Crystal, Symmetry, Case, Functional, Remark, Result, lab value
Al₆PAs₃Sb₂, "P3m1, #156", -, HSE06, -, calculated energy band gap 1.16 eV, -
SrAgO2, P4/mmm, +0.8% uniaxial strain along [001], SevenNet-l3i5 (machine-learned potential), without LO-TO splitting, ω_max(Γ) 531 cm-1, -
β-LiAl, "Fd3̄m, #227", biaxially strained by +1.5% in the (110) plane, HSE06, -, calculated energy band gap 0.00 eV, "unstrained LiAl (NaTl type, Fd-3m): band gap = 0 eV (metallic, no gap)"
Cu2CaSiS3Se, Cm, -, r2SCAN, -, minimum optical phonon frequency ω_min at the Γ point (imaginary modes negative) 56.42 cm-1; average high-frequency dielectric constant 6.357; directionally averaged long-wavelength refractive index 2.521, -